compound  symmetry  case  theory  remark  result
TaPtSe4  P2/m  under 1 GPa  optB88-vdW  -  DOS within ~0.2 eV of EF 0.579 states/eV per atom
β′-MgAg  -  -  WC  -  DOS within ~0.2 eV of EF 0.277 states/eV per atom; mean magnitude of the group velocity on the Fermi surface 12.67 10⁵ m/s
CdHgI4  P-4m2  -  vdW-DF  -  elastic constant C13 7.74 GPa; elastic constant C33 11.69 GPa; elastic constant C44 4.60 GPa; Poisson's ratio (Hill) 0.342
Si5C4Ge  R3m  under 2.5 GPa  PET-OMat-S (machine-learned potential)  -  mean atomic volume 12 Å3/atom
Mg4HfSiO8  C2/m  under uniaxial strain of -1% in the [010] direction  DFT (PBE)  -  conduction-band effective mass 0.42 m₀
Li2TaNbO6  C2/c  -  DFT (PBE)  -  mean atomic volume 13 Å3/atom
MgCdSn2Se4  Cmmm  +1.6% uniaxial strain along [001], other dimensions held  PBE+D3(BJ)  -  DOS within ~0.2 eV of EF 0.143 states/eV per atom
Ti2IrPdSi4  Pm  under uniaxial strain of +0.75% in the [010] direction  PET-OMat-S (machine-learned potential)  -  mean atomic volume 15 Å3/atom
ScGaN2  P4/mmm  (100)-plane biaxial strain: -0.5%  PET-OMAD-S (machine-learned potential)  -  mean atomic volume 10 Å3/atom
TaNb4VN6  P4/mmm  under 5 GPa  MACE-MPA-0 (machine-learned potential)  -  mean atomic volume 11 Å3/atom
MgGeNBi  P3m1  -  DFT (PBE)  -  DOS within ~0.2 eV of EF 0.234 states/eV per atom; mean magnitude of the group velocity on the Fermi surface 4.838 10⁵ m/s; polycrystalline shear modulus in the Voigt-Reuss-Hill approximation 9.16 GPa; Young's modulus (Voigt–Reuss–Hill average) 25.38 GPa; elastic constant C11 63.46 GPa; elastic constant C12 16.96 GPa
ScInO3  C2/m  -  HSEsol  -  computed Eg^dir 4.267 eV
BaCaHf2O6  P4/mmm  on the lattice of BaSrHf2O6  DFT (PBEsol)  doubtful  harmonic mean of the directional hole effective masses 1.281 m₀
Sc2GaAlO6  P-6m2  under uniaxial strain of -2.25% in the [1-100] direction  B3LYP  -  computed electronic band gap 5.4 eV
Mg6CdZnO8  P2/m  -  r2SCAN meta-GGA  -  computed Eg^dir 3.464 eV
SrCaZr2O6  P4/mmm  -  DFT (PBEsol)  -  density 4.832 g/cm³; mean nearest-neighbour distance 2.224 Å; cell length a 4.117 Å; c-axis lattice parameter 8.233 Å; mean distance d_avg of the 6 nearest atoms from the Zr site 2.059 Å
BiTe  P-3m1  -1.6% biaxial strain in the (0001) plane  GFN1-xTB (tight binding)  -  strain energy per atom 2.496 meV per atom; mean in-plane normal stress in the tension-positive convention -0.808 GPa
WMo2  I4/mmm  -  DFT (PBE)  -  ρλ along the c-axis 6.665 10⁻¹⁶ Ω m²
HfTiSi2  Cmmm  -  DFT (PBEsol)  -  mean atomic volume 16 Å3/atom
Ge3Si5  Pmm2  (001)-plane biaxial strain: +1.5%  GFN1-xTB (tight binding)  -  computed Eg^dir 0.249 eV
LiMo3Se6  P-3m1  -  PBE+D3(BJ)  -  formation energy from the elements -0.5 eV atom⁻¹
titanium aluminum carbide 312  P63/mmc  -  revPBE  -  mean atomic volume 13 Å3/atom
Sr2HfTiO6  Amm2  -  r2SCAN meta-GGA  -  cell length a 7.960 Å; lattice constant b 5.712 Å; c-axis lattice parameter 5.741 Å; density 6.331 g/cm³; mean nearest-neighbour distance 2.091 Å; minimum first-shell distance around O 1.875 Å
RuMoN2  R-3m  under 2 GPa  PET-OMat-S (machine-learned potential)  -  mean atomic volume 10 Å3/atom